Simulation summary

compound & space group & theory & magnetic moment per atom [Bohr magnetons per atom] \\
\hline
NaSn$_2$F$_5$ & I4/mmm & r2SCAN+rVV10 & 0.0 \\
AlB2-type BaGa$_2$ & P6/mmm & r2SCAN+rVV10 & 0.0 \\
AlIBr$_4$ & C2/c & rev-vdW-DF2 & 0.0 \\
BiCl3 & Pnnm & r2SCAN+D4 & 0.0 \\
Ruddlesden-Popper Ba$_2$SnO$_4$ & - & r2SCAN+rVV10 & 0.0 \\
NaLiRa$_2$F$_6$ & Fm$\bar{3}$m & r2SCAN+rVV10 & 0.0 \\
cotunnite-type PbBr2 & Pnma & rev-vdW-DF2 & 0.0 \\
YPaAl$_2$C$_3$ & P2/m & r2SCAN meta-GGA & 0.0 \\
CdClF & Pnma & r2SCAN+D4 & 0.0 \\
Pt$_3$CuBi$_8$ & R$\bar{3}$ & r2SCAN+rVV10 & 0.0 \\
Ni$_5$GaSb & P4/mmm & r2SCAN meta-GGA & 0.0 \\
AgI$_2$O$_5$F & Pc & r2SCAN meta-GGA & 0.0 \\
GaGeP & Pmn2$_1$ & r2SCAN meta-GGA & 0.0 \\
Be$_2$AlTe$_2$Cl$_3$ & C2 & r2SCAN+rVV10 & 0.0 \\
ScMg$_6$ & R$\bar{3}$m & r2SCAN meta-GGA & 0.0 \\
LiCuO$_2$ & C2/m & r2SCAN meta-GGA & 0.0 \\
AlBS$_3$ & P$\bar{3}$1m & r2SCAN+D4 & 0.0 \\
SiB$_3$N$_3$H$_4$ & Pmn2$_1$ & r2SCAN+rVV10 & 0.0 \\
Sr3CdTa2O9 & P-3m1 & r2SCAN meta-GGA & 0.0 \\
AgRhS$_2$ & R$\bar{3}$m & r2SCAN meta-GGA & 0.0 \\
Ti$_2$TcPt & Fm$\bar{3}$m & r2SCAN meta-GGA & 0.0 \\
Ti$_3$Te$_2$ & I4/mmm & r2SCAN+D4 & 0.0 \\
CsNaMoSe$_4$ & I$\bar{4}$ & r2SCAN+rVV10 & 0.0 \\
Zr$_2$P$_3$S & P4mm & r2SCAN+rVV10 & 0.0 \\